DFT results

Q: What does GGA-PBE give for Al incorporated on the Ni sublattice in rhombohedral CoNiGeSi₃ (R3m) (1 out of 4)?
A: The DOS within ~0.4 eV of E_F is 0.331 states/eV per atom.

Task: estimate the GGA-PBE result for Zr3O (R-3c).
Answer: DOS within ~0.4 eV of E_F 0.622 states/eV per atom

Q: What does GGA-PBEsol give for monoclinic MoGeSi (P2₁/m)?
A: The DOS within ~0.4 eV of E_F is 0.133 states/eV per atom.

Q: What does r²SCAN give for Hf substituting for Sc in C15 ScAl2 (Fd-3m) (25% Hf)?
A: The DOS within ~0.4 eV of E_F is 0.427 states/eV per atom.

Task: estimate the LAK result for monoclinic Ti₄Ta₂NbMoC₈ (Pm).
Answer: DOS within ~0.4 eV of E_F 0.294 states/eV per atom

Task: estimate the GGA-PBE result for Ge incorporated on the Si sublattice (site 3 of 4) in monoclinic ZrPt₃Si₄ (Pm) (1 out of 16).
Answer: DOS within ~0.4 eV of E_F 0.478 states/eV per atom

Task: estimate the r²SCAN result for Cl incorporated on the O sublattice (next to 4 Be) in orthorhombic Be₃CuO₄ (Amm2) (1 out of 16) (remark: doubtful).
Answer: DOS within ~0.4 eV of E_F 0.154 states/eV per atom and spin polarization near the Fermi level -85.40 %

Task: estimate the vdW-DF-C09 result for Ti5NbRu6 (I4/mmm).
Answer: DOS within ~0.4 eV of E_F 0.532 states/eV per atom

Task: estimate the GGA-PBEsol result for a neutral missing Cu atom in orthorhombic CuAl₅ (Cmmm) (supercell size: 36 atoms).
Answer: DOS within ~0.4 eV of E_F 0.388 states/eV per atom

Task: estimate the GGA-PBEsol result for a neutral missing Mg atom in trigonal MgYAg (P31m) (supercell size: 27 atoms).
Answer: DOS within ~0.4 eV of E_F 0.865 states/eV per atom

Task: estimate the r²SCAN result for tetragonal ordered PdSi₀.₂₅Ge₀.₇₅ (I4mm).
Answer: DOS within ~0.4 eV of E_F 0.245 states/eV per atom

Task: estimate the GGA-PBE result for Fe incorporated on the Co sublattice in monoclinic Co₂Al₃ (C2/m) (with 8.33% iron).
Answer: DOS within ~0.4 eV of E_F 0.553 states/eV per atom

Task: estimate the r²SCAN result for Ag incorporated on the Cu sublattice (site 1 of 3) in orthorhombic RhCuAl₂ (Pmm2) (1 out of 6).
Answer: DOS within ~0.4 eV of E_F 0.303 states/eV per atom

Task: estimate the SCAN result for tetragonal La₂Ag₄MgIn (P4/mmm).
Answer: DOS within ~0.4 eV of E_F 0.575 states/eV per atom

Q: What does GGA-PBE give for a neutral B antisite on the Si site in hexagonal Ti₆BSi₂ (P-62m) (supercell size: 27 atoms)?
A: The DOS within ~0.4 eV of E_F is 0.798 states/eV per atom.

Q: What does GGA-PBE give for W incorporated on the Ta sublattice (site 3 of 3) in trigonal Ta₅VC₆ (P-3m1) (with 6.67% tungsten)?
A: The DOS within ~0.4 eV of E_F is 0.379 states/eV per atom.

Q: What does GGA-PBEsol give for rhombohedral TiHfCN (R3m)?
A: The DOS within ~0.4 eV of E_F is 0.301 states/eV per atom.

Task: estimate the GGA-PBE result for a neutral P antisite on the Sb site in rhombohedral ordered InP₀.₅Sb₀.₅ (R3m) (supercell size: 28 atoms) (remark: doubtful).
Answer: DOS within ~0.4 eV of E_F 0.042 states/eV per atom

Task: estimate the WC result for Pb substituting for Ti in TiS (P63/mmc) (1 in 18).
Answer: DOS within ~0.4 eV of E_F 0.699 states/eV per atom

Q: What does LDA give for neutral H at an interstitial site in tetragonal MgCuO₂ (I4₁/amd) (supercell size: 32 atoms)?
A: The DOS within ~0.4 eV of E_F is 0.323 states/eV per atom.

Q: What does r²SCAN give for Fe substituting for Ni in Co3NiSi8 (I4/mmm) (1 in 4)?
A: The DOS within ~0.4 eV of E_F is 0.294 states/eV per atom.

Q: What does GGA-PBEsol give for orthorhombic Fe₄Pt₅Ni₇ (Cmm2)?
A: The DOS within ~0.4 eV of E_F is 0.930 states/eV per atom, the spin polarization near the Fermi level is -47.25 % and the largest on-site spin moment is 3.047 Bohr magnetons.

Task: estimate the GGA-PBEsol result for Fe substituting for Ru in RuIr (P-6m2) (5.56% Fe).
Answer: DOS within ~0.4 eV of E_F 0.954 states/eV per atom, spin polarization near the Fermi level 1.58 %, net magnetic moment of the simulation cell (spin only) 2.72 Bohr magnetons and largest on-site spin moment 2.349 Bohr magnetons

Task: estimate the GGA-PBE result for Al incorporated on the Sn sublattice (next to 3 Ge and 1 Sn) in rhombohedral ordered Sn₀.₅Ge₀.₃Si₀.₂ (R3m) (with 6.67% aluminum).
Answer: DOS within ~0.4 eV of E_F 0.133 states/eV per atom

Q: What does GGA-PBE give for a neutral Ir-on-V antisite in VIr3 (I4/mmm) (32-atom cell)?
A: The DOS within ~0.4 eV of E_F is 0.842 states/eV per atom.

Q: What does GGA-PBE give for hexagonal Zr₂AlN (P6₃/mmc)?
A: The DOS within ~0.4 eV of E_F is 0.377 states/eV per atom.

Q: What does GGA-PBE give for neutral Li at an interstitial site in trigonal Al₄N₃P (P3m1) (supercell size: 32 atoms)?
A: The DOS within ~0.4 eV of E_F is 0.114 states/eV per atom.

Q: What does r²SCAN give for Ca incorporated on the Sr sublattice in rhombohedral SrAg₂Ga (R-3m) (with 25% calcium)?
A: The DOS within ~0.4 eV of E_F is 0.445 states/eV per atom.

Task: estimate the GGA-PBE result for a neutral missing Ge atom in monoclinic ordered Si₀.₅Ge₀.₁₂₅Sn₀.₃₇₅ (P2) (supercell size: 32 atoms).
Answer: DOS within ~0.4 eV of E_F 0.226 states/eV per atom

Task: estimate the GGA-PBEsol result for a neutral Te antisite on the In site in cubic InTe (Fm-3m) (supercell size: 32 atoms).
Answer: DOS within ~0.4 eV of E_F 0.422 states/eV per atom

Task: estimate the GGA-PBEsol result for O incorporated on the N sublattice in hexagonal antiperovskite NaBa₃N (1 out of 6) (remark: doubtful: the average over energy may be far from the value at the Fermi level itself, and can even change the other way).
Answer: DOS within ~0.4 eV of E_F 0.822 states/eV per atom

Task: estimate the AM05 result for rhombohedral CoNiSi₄ (R-3m).
Answer: DOS within ~0.4 eV of E_F 0.194 states/eV per atom